Within r2SCAN-D4//PBE0-D3(BJ), the gas-phase reaction Ta(NMe2) → Ta + NMe2 (remark: not checked against measurements; spin-orbit coupling is treated only roughly) is found to have a bond dissociation enthalpy at 298 K of 321.0 kJ/mol.